PET-OMat-S (machine-learned potential) run on La6CuSe5 (C2/m, no. 12) finished: formation energy = -1.7 eV/atom
PET-OMat-S (machine-learned potential) run on RbK7H2Cl2Br4 (Cm, no. 8) finished: formation energy = -1.5 eV/atom
HSE06 run on TiPt2 (Immm) (remark: doubtful: it includes the strain energy of another functional's geometry) finished: formation energy = -1.0 eV/atom
MS-B86bl run on Hf3Rh2Co (P4/mmm, no. 123) (remark: doubtful: it includes the strain energy of another functional's geometry) finished: formation energy = -0.7 eV/atom
PBEsol run on Zr5TiZn6 (Cmmm, no. 65) finished: formation energy = -0.3 eV/atom
HSE06+D3(BJ) run on MoReS4 (Cm), sheet, 1 layer (remark: doubtful: it includes the strain energy of another functional's geometry) finished: formation energy = -0.7 eV/atom
r2SCAN+rVV10 run on Zn5S2SeTe2 (Cm, no. 8) finished: formation energy = -0.7 eV/atom
PBEsol run on Ti2FePtSb2 (I-42d) finished: formation energy = -0.7 eV/atom
rVV10 run on W2V2S5Se3 (P3m1, no. 156) finished: formation energy = -0.8 eV/atom
PET-OMat-S (machine-learned potential) run on Rh2Co4Pt (R3m, no. 160) finished: formation energy = 0.1 eV/atom
r2SCAN+rVV10+SOC run on Nb2Pt2Ag5Pd3 (Cm, no. 8) finished: formation energy = -0.2 eV/atom
r2SCAN run on InGa2Al2As5 (Cm) finished: formation energy = -0.1 eV/atom